Task: estimate the r2SCAN+rVV10 result for RuO4 adsorbed on a full inhibitor layer of 1,3-dimethylimidazol-2-ylidene (bound by IMe → C5H7N2* + ½ H2; 3.4 per nm²) on clean Cu(111) surface (simulation cell cross-section 1.48 nm²) (remark: the inhibitors move aside, over an unknown barrier).
Answer: nearest-neighbor distance from the molecule's O to surface Cu 1.95 Å, vertical distance of the precursor's Ru above the undisturbed layer's highest heavy atom -1.9 Å and net Bader charge on the adsorbed molecule -2.22 e